At the HSEsol level, the v_Zn^0 defect in Mg3Zn2O5 (R-3m, no. 166) (40-atom cell) shows a calculated widest gap near the Fermi level of 3.582 eV, a calculated gap between filled and empty levels of 0.000 eV, a net spin moment of the cell of 2 μB and a largest spin moment on one atom of 0.340 μB.

At the r2SCAN meta-GGA level, GaAl5P3As3 (P3m1, no. 156) shows a calculated widest gap near the Fermi level of 1.528 eV and a calculated gap between filled and empty levels of 1.528 eV.